DFT results

Q: What does r2SCAN+U give for TiMnNa$_2$F$_8$ in Cmmm?
A: The spontaneous magnetization is 0.36 T.

Q: What does r2SCAN+rVV10 give for CuTlSbBr$_6$ in C2?
A: The spacing between the uppermost valence band and the next one of like spin is 0.02 eV.

Q: What does r²SCAN give for ZnCo$_2$Mn in Imm2?
A: The absorption cross section per unit volume of a small sphere in water from 400 to 700 nm is 15 μm²/μm³ and the absorption cross section per unit volume of a small sphere in water from 700 to 1350 nm is 6.6 μm²/μm³.

Task: estimate the r²SCAN result for Pt$_2$Ni in Immm.
Answer: ρ$_{calc}$ 17.8 g/cm^3

Q: What does r²SCAN give for Cr$_2$Sc$_2$Ge$_2$C in C2/m?
A: The Ge 4p PDOS per atom integrated over occupied states is 3.2, the occupied Ge 4p band center relative to the Fermi level is -3.34 eV, the C 2p PDOS per atom integrated over occupied states is 3.4 and the occupied C 2p band center relative to the Fermi level is -3.60 eV.

Q: What does r2SCAN+rVV10 give for Bi$_2$GaIn$_6$ in C2/m?
A: The In 5s PDOS per atom integrated over occupied states is 1.3, the occupied In 5s band center relative to the Fermi level is -4.72 eV, the In 5p PDOS per atom integrated over occupied states is 1.7, the occupied In 5p band center relative to the Fermi level is -3.65 eV, the Ga 4s PDOS per atom integrated over occupied states is 1.5 and the occupied Ga 4s band center relative to the Fermi level is -5.03 eV.

Q: What does r²SCAN give for CrCo$_2$S$_4$ in Imma?
A: The mean net atomic charge of Co from Bader analysis is 0.88 e, the mean net atomic charge of Cr from Bader analysis is 1.40 e and the mean net atomic charge of S from Bader analysis is -0.79 e.

Task: estimate the r²SCAN result for Pd$_4$SrBa in F$\bar{4}$3m.
Answer: elastic constant C$_{11}$ 114 GPa, elastic constant C$_{12}$ 70.9 GPa and elastic constant C$_{44}$ 37.5 GPa

Q: What does r²SCAN give for Ir$_2$RhCa$_2$ in Immm?
A: The mean atomic volume is 20.6 Å³ per atom.

Q: What does r2SCAN+rVV10 give for ScNaK$_2$Br$_6$ in P2$_1$/c?
A: The energy separation between the two highest valence bands is 0.00 eV.

Q: What does r²SCAN give for Zr3Zn2In in P4/mmm?
A: The optical dielectric constant (real part, 633 nm) is 0.73 and the ε″(633 nm) is 18.

Q: What does r2SCAN+rVV10 shifted to the HSE06 gap give for CrRbP$_2$SeS$_6$ in C2?
A: The n(589 nm, E ⊥ ab) is 2.25, the refractive index along the b axis at 589 nm is 2.47 and the index of refraction along a at a wavelength of 589 nm is 2.53.

Task: estimate the r²SCAN result for CaCuGe2O6 in C2/c.
Answer: density of states effective mass for electrons 5.8 mₑ, 300 K effective density of conduction-band states N$_C$ 3.5e+20 per cm³, gap to the next-higher conduction band in the same spin channel 1.15 eV, hole mass 4.0 mₑ, valence-band density-of-states effective mass 4.2 mₑ and valence band effective density of states N$_v$ at 300 K 2.2e+20 per cm³

Q: What does r²SCAN give for MnYSiN in P4/nmm?
A: The minimum silicon–nitrogen bond distance d$_{min}$ is 1.76 Å, the minimum yttrium–nitrogen bond distance d$_{min}$ is 2.30 Å and the minimum manganese–silicon bond distance d$_{min}$ is 2.35 Å.

Q: What does r2SCAN+rVV10 give for BaAuScSe3 in P21/m?
A: The normalized first moment of the occupied Se 4p projected density of states about the VBM is -2.89 eV.

Q: What does r²SCAN give for AlCu$_2$Mg$_3$ in Fd$\bar{3}$m?
A: The bare Drude plasma energy is 3.22 eV, the first (lowest) plasmon energy is 12.82 eV, the negative of the ratio of the real to the imaginary part of the permittivity at 633 nm is 1.1, the solar absorptivity of the opaque material is 24 %, the luminous transmittance of a 10 nm thick film is 17 % and the interband ε$_2$ averaged over 800–2500 nm is 83.

Q: What does r²SCAN give for SnTi$_3$C in Cmcm?
A: The mean net atomic charge of Ti from Bader analysis is 1.25 e, the mean net atomic charge of Sn from Bader analysis is -1.51 e and the mean net atomic charge of C from Bader analysis is -2.22 e.

Q: What does r2SCAN+rVV10 give for C$_{14}$H$_{12}$Cl$_2$CuN$_4$S$_2$ in P2$_1$?
A: The Cu 3d PDOS per atom integrated over occupied states is 9.3, the normalized first moment of the occupied Cu 3d projected density of states about the VBM is -2.70 eV, the C 2p PDOS per atom integrated over occupied states is 2.7, the normalized first moment of the occupied C 2p projected density of states about the VBM is -5.09 eV, the N 2p PDOS per atom integrated over occupied states is 3.9 and the normalized first moment of the occupied N 2p projected density of states about the VBM is -5.68 eV.

Q: What does r²SCAN give for wesselsite (strontium copper tetrasilicate)?
A: The μ_Cu is 0.71 Bohr magnetons.

Task: estimate the r²SCAN result for KGe3As3 in Pnma.
Answer: r2SCAN gap without SOC 0.92 eV

Task: estimate the r²SCAN result for RhNi$_2$Co in I$\bar{4}$m2.
Answer: μ_Co 2.16 Bohr magnetons and μ_Rh 0.90 Bohr magnetons

Q: What does r²SCAN give for Ca2Rh3Ge in R-3m?
A: The average Bader volume per Ca atom is 12.7 Å³, the average Bader volume per Rh atom is 21.0 Å³ and the average Bader volume per Ge atom is 17.1 Å³.

Task: estimate the r²SCAN result for V$_{10}$Si$_6$B in P$\bar{3}$1m.
Answer: calculated band gap 0.00 eV

Task: estimate the r²SCAN result for YSc3 in P-6m2.
Answer: spontaneous magnetization 0.29 T and spin polarization P at the Fermi energy -1 %

Task: estimate the r²SCAN result for La3Ni2Rh2As4 in P-3m1.
Answer: maximum ρλ over the transport axes 479 ×10⁻¹⁶ Ω m²

Task: estimate the r2SCAN + spin-orbit coupling result for Mg(NO$_3$)$_2$·2H$_2$O in P2$_1$/c.
Answer: spin splitting of the valence band 0.00 meV, VB spin-splitting coefficient α 0.00 eV Å, magnitude of the conduction-band spin splitting 0.00 meV and conduction band spin splitting parameter α$_c$ 0.00 eV Å

Q: What does r²SCAN give for ScBeLa$_3$S$_7$ in P6$_3$?
A: The electron m* (∥ c) is 0.41 mₑ.

Task: estimate the r2SCAN+rVV10 result for SnCs$_2$AsH in P2$_1$/m.
Answer: m$_h$* at 4° from [101] 0.40 mₑ, effective hole mass parallel to b 0.83 mₑ and m$_h$* (22° from a) 7.0 mₑ

Q: What does r²SCAN give for Y4RhSn8 in Pmm2?
A: The interband part of Im ε(ω) at a photon energy of 0.5 eV is 84, the interband part of Im ε(ω) at a photon energy of 0.75 eV is 52, the interband part of Im ε(ω) at a photon energy of 1 eV is 35, the interband part of Im ε(ω) at a photon energy of 1.25 eV is 23, the interband part of Im ε(ω) at a photon energy of 1.5 eV is 19 and the interband part of Im ε(ω) at a photon energy of 2 eV is 18.

Q: What does r²SCAN give for AlZn$_2$AuBa in I4mm?
A: The Al 3p PDOS per atom integrated over occupied states is 3.2 and the occupied Al 3p band center relative to the Fermi level is -2.28 eV.

Q: What does HSE give for Ge$_2$N$_3$H in Cmc2$_1$?
A: The calculated minimum direct band gap is 4.74 eV and the calculated fundamental gap including spin–orbit effects is 4.56 eV.

Q: What does r²SCAN give for Rh$_5$CrAs in P4/mmm?
A: The V$_{zz}$(Cr) is -1.56 ×10²¹ V/m², the electric field gradient asymmetry η at the chromium nucleus is 0.00, the magnitude of C$_Q$(Cr) is 5.65 MHz, the Cr NQR frequency ν$_{NQR}$ (highest line) is 2.82 MHz, the V$_{zz}$(As) is 3.31 ×10²¹ V/m² and the electric field gradient asymmetry η at the arsenic nucleus is 0.00.